Compound  System  Theory  Remark  EB(In 3d5/2) (adsorbate-free surface E_vac = 0, calibrated to one experimental line) [eV]
clean InAs(110) slab  surface In atom (bonded to 3 As, and to Cl of the adsorbate; 0.3 Å below the adsorbate-free surface's top heavy atom) beside the adsorbed product of the step HfCl4 → HfCl3* + Cl*, 0.64 nm⁻² coverage  HSE06 ΔSCF on r2SCAN+rVV10 geometries  its lab check passed, but had no case like this; its calibration, in a metal, may not carry over; the product may have lower forms  449.08